Computed values

O vacancy with added N near the amorphous SiO2/amorphous InGaZnO4 interface, 2.2 Å into the amorphous InGaZnO4 from interface 1 by HISS (remark: one site in one model; the passivant doesn't stay bonded at the defect; includes a wider rearrangement of the stack; an unsure charge correction; the same calculation in HSE06 missed its lab check) -> thermodynamic charge-state transition energy (+5/+2) measured from the valence band top of amorphous InGaZnO4 2.12 eV
an O vacancy with added Se near the interface of amorphous Al2O3 on amorphous InGaZnO4, 0.2 Å into the amorphous InGaZnO4 from interface 1 by HSE06 (remark: one site in one model; a metastable level; the glass itself may hold the carrier; the passivant doesn't stay bonded at the defect; includes a wider rearrangement of the stack; an unsure charge correction; its depth differs with its charge; this method missed its lab check) -> thermodynamic charge-state transition energy (+4/+3) measured from the valence band top of amorphous InGaZnO4 2.43 eV, thermodynamic charge-state transition energy (+3/+2) measured from the valence band top of amorphous InGaZnO4 2.13 eV